Calculated properties

When Pd substituting for Y in rock-salt YN (space group Fm-3m) (1 in 16) is calculated with DFT (r2SCAN), the cell length a is 4.869 Å, the doped-site bond distance d$_{avg}$, averaged over the 6 nearest neighbours is 2.474 Å and the change in cell volume per atom is -1.643 %.

When Vac$_{Al}^{×}$ in HfTaAl$_4$ (space group F$\bar{4}$3m) (supercell size: 24 atoms, reference: pure elements) is calculated with PET-OMat-S (machine-learned potential), the E$_{form}$ is 0.8 eV.